## GdScCu4 (Pnnm)
HSE results
remark: doubtful: it includes the strain energy of another functional's geometry
energy relative to the Pmna ordering: -1.659 meV atom⁻¹